NbYB₄ (P6/mmm), (101̄2) facet
functional: r2SCAN
WF: 3.66 eV

TaMg₆O₈ (Cmme)
functional: r2SCAN
theoretical density: 4.91 g/cm3
decomposition energy (negative if stable): 73 meV atom⁻¹
energy of cohesion: 5.64 eV atom⁻¹

Y₆C₂O₂N (C2/m)
functional: r2SCAN
V/N: 16.7 Å3/atom

SrGe₂Br₆ (Pa3̄)
functional: HSE06
remark: with a line 91% as strong at 233 cm⁻¹
position of the strongest Raman peak (HSE06): 97 cm⁻¹

RhSiSe (P2₁/c)
functional: r2SCAN+rVV10 with the gap of HSE06, with independent particles
365 nm k value of the film: 1.94
real part of the film's complex refractive index at 365 nm: 4.06

ZrCaSb (P4/nmm), (001) facet
functional: r2SCAN
surface formation energy: 0.46 J m-2

MgZnS2 (P-4m2), (100) surface
functional: r2SCAN
surface formation energy: 0.60 J m-2

ReNb₂O₃ (P4/mmm)
functional: r2SCAN
theoretical density: 9.62 g/cm3
decomposition energy (negative if stable): 441 meV atom⁻¹
energy of cohesion: 6.55 eV atom⁻¹
DOS at EF: 0.41 per eV per atom

Ga2Al3SeI9 (P1)
functional: r2SCAN
theoretical density: 3.65 g/cm3
decomposition energy (negative if stable): 21 meV atom⁻¹
energy of cohesion: 2.71 eV atom⁻¹

NiP (P6₃/mmc)
functional: r2SCAN, from the Fermi surface
mean intraband plasma frequency: 6.49 eV

tetragonal CsN₃ (I4/mcm), temperature: 600, bands: hse06, carriers: holes, doping: 19
functional: strained cells' levels (r2SCAN, without spin-orbit coupling)
deformation potential constant for holes: 0.6 eV

AmCsO₄ (P2₁/c)
functional: r2SCAN
shear modulus: 27 GPa
tensile modulus: 67 GPa

AlGaY (P6₃/mmc), gap: HSE06, wavelength: 365, period: 100, width: 30, height: 150
functional: PBEsol, with independent particles
real part of the film's complex refractive index at 365 nm: 2.81
365 nm k value of the film: 3.07

Sc2WO6 (P42/mnm)
functional: r2SCAN
highest directional κL at 300 K (r2SCAN): 10.43 W/(m·K)

Be₁₃Pt₃LuLi (P3m1)
functional: HSE06
theoretical smallest direct band-gap energy Eg,dir: 0.93 eV

Ni₄FeTa₂ (C2/m)
functional: Meep, on r2SCAN
365 nm extinction ratio as a wire-grid polarizer: 40.2 dB
wire grid polarizer transmission (365 nm): 64 %